Calculations on interstitial Al in intermetallic Al2Sc (#227) with LAK + defect scattering theory (remark: not checked against measurements; a host atom left its site as it relaxed) yield a Δρ_0/c in the dilute limit of 24.7 μΩ cm per at.%.
Calculations on a Ga atom (neighbours O at 1.85, 1.85, 1.86 and 1.93 Å; nearest metal Ga at 3.05 Å; 4.61 Å from the defect) at an O vacancy (charge +1; the missing O was bonded to 1 In and 2 Ga; nearest metals Ga at 1.8 Å, Ga at 2.0 Å, In at 2.1 Å, Ga at 3.6 Å and Ga at 3.6 Å) in amorphous indium gallium oxide with an atomic In:Ga ratio of 1:5 with HSE06 on r²SCAN geometries (remark: a learned potential made the glass; this form is never the stable one in HSE06) yield an atomic s spin population ρ_s in the PAW sphere of 0.003 electrons, a p-orbital spin population in the atom's PAW sphere of 0.003 electrons and a net spin of d character in the atom's projector augmented-wave sphere of 0.001 electrons.
With ωB97M-V//ωB97X-D3(BJ), we obtain for the gas-phase dissociation 1,3,5-C6H3F3⁺ → C6H2F3⁺ (SMILES Fc1[c]c(F)cc(F)c1) + H (parent molecule: 1,3,5-trifluorobenzene) (remark: not checked against measurements) an energy of dissociation at 0 K of 5.09 eV.
Calculations on the reaction O(surface) + F2(g) → 2 F(surface) + 1/2 O2(g) on rearranged form of fluorinated β-Ga2O3(010), with terminal F and bridging F, after replacing 2.2 O per nm² by 2 F each (1.37 nm² cell) with HSE06//r²SCAN+rVV10 (remark: not checked against measurements; a rebuilt layer, which a real surface needn't reach) yield a mean energy change of the reaction on going from zero to this coverage of -3.99 eV.
With B2GP-PLYP-D3(BJ)//ωB97X-D3(BJ), we obtain for the gas-phase dissociative ionization e⁻ + SnH2(C2H4) → SnH2 + C2H4⁺ + 2 e⁻ (remark: not checked against measurements) a reaction threshold energy from thermochemistry at 0 K of 10.85 eV.
With r²SCAN+rVV10, we obtain for MoO2Cl2 adsorbed on a full inhibitor layer of bis(dimethylamino)dimethylsilane (bound by SiMe2(NMe2)2 + H* → SiC4H12N* + C2H7N; 3.1 per nm²), less one molecule per cell, on amorphous Ta2O5 with 4.7 OH per nm² (1.27 nm² cell) (remark: a better pose may have been missed; one patch of a glass that a learned potential made; the slab has a lower form) a minimum O(molecule)–H(surface) distance of 1.80 Å, a vertical distance of the precursor's Mo above the undisturbed layer's highest heavy atom of -0.8 Å and an adsorbate net charge from Bader analysis of -0.09 e.
With RPBE//rev-vdW-DF2, we obtain for rutile PdO2 (remark: not checked against measurements; counts from a falsely ferromagnetic state of an element; has imaginary modes; open d shells are described poorly without a U) a harmonic formation enthalpy at 298 K relative to solid Pd and gaseous O2 at 1 bar of -0.096 eV atom⁻¹.
With r²SCAN, we obtain for a suspended (001)-oriented film, 1.25 nm in thickness, of TiSi (titanium silicide) (#62) (20 atomic layers, both faces Si/Ti-terminated and cut 1.13 Å above the next Si/Ti layer) (remark: this method missed its lab check on elements' work functions) an electron work function of 3.91 eV.
With PBEsol on HSE06 geometries, we obtain for a complex of Sn at a substitutional site and an interstitial Fe atom in diamond cubic Si (charge +1, spin 3/2, about C2v symmetry, nucleus: Si with 4 Si at 2.35 to 2.39 Å and 1 Fe at 2.79 Å, 2.79 Å from the atom with the most spin) an atomic spin population (Voronoi partitioning) of -0.006 electrons.
With r²SCAN, we obtain for an O atom (neighbours Ga at 1.86 Å (which has 4 O), In at 2.14 Å (4 O), In at 2.14 Å (5 O); 2.61 Å from the defect) at an O vacancy (charge +1; the missing O was bonded to 2 In, 1 Ga and 1 Zn; nearest metals Ga at 1.9 Å, Zn at 2.0 Å, In at 2.2 Å, In at 2.3 Å and Ga at 3.7 Å) in amorphous InGaZnO4 (cooled at 270 K/ps) (remark: a learned potential made the glass; it may ionize in a larger cell; this form is never the stable one in HSE06) an atomic s spin population ρ_s in the PAW sphere of 0.013 electrons and a p-orbital spin population in the atom's PAW sphere of 0.019 electrons.
Calculations on CO(ads) on clean W(110) (coverage 0.88 per nm², intact) with r²SCAN+rVV10 (remark: this method missed its lab check) yield a ΔE_ads (negative means binding) of -2.31 eV.
Calculations on a Ga atom (bonded to 4 O; 3.34 Å from the defect) at an O vacancy holding one H (charge -1; as H on metal; the missing O was bonded to 3 Ga; nearest metals Ga at 1.4 Å, Ga at 1.6 Å, Ga at 2.2 Å, Ga at 3.4 Å and Zn at 3.4 Å) in amorphous gallium zinc oxide with an atomic Ga:Zn ratio of 2:1 with HSE06 on r²SCAN geometries (remark: such values missed their lab check; a learned potential made the glass; metals trap two of the electrons, and in HSE06 such forms are almost never as stable as charge +1) yield a ⁷¹Ga quadrupolar coupling constant C_Q of -25.1 MHz.
Calculations on a freestanding (111)-oriented monoclinic ZrO2 (P21/c) thin film with a thickness of 5 cation layers (bare) with r²SCAN+rVV10 (remark: not checked against measurements; the k-mesh can miss a band edge) yield a mean ionization potential (IP) of the top and bottom surfaces of 7.11 eV, an average electron affinity (EA) of the top and bottom surfaces of 2.88 eV and a computed band gap (counting any surface states) of 4.23 eV.
Calculations on the gas-phase abstraction Rh(cod)Cp + CH3 → Rh(cyclo[CH2CH2CHCHCH2CHCHCH])Cp + CH4 (cod: 1,5-cyclooctadiene) with PBE0-D3(BJ)//ωB97X-D3(BJ) (remark: the same calculation in ωB97M-V missed its lab check on activation energies) yield a ΔH‡ (298 K, doublet path, vs. separated reactants) of 17.9 kJ/mol.
Calculations on the chlorine–rubidium neutral-atom pair in isolation (lowest electronic state found) with scalar-relativistic r²SCAN yield an E(next) − E(lowest) for the electron configurations found at R = 1.1 Å of 0.73 eV, an E(next) − E(lowest) for the electron configurations found at R = 1.2 Å of 0.05 eV, an E(next) − E(lowest) for the electron configurations found at R = 1.3 Å of 0.43 eV and an E(next) − E(lowest) for the electron configurations found at R = 1.6 Å of 0.81 eV.
With r²SCAN, we obtain for a suspended (111)-oriented film, 1.32 nm in thickness, of Rh (#225) (6 atomic layers) (remark: magnetic here, unlike the bulk, perhaps spuriously; functionals differ widely on its moments) a DOS at E_F of 1.23 states/(eV atom).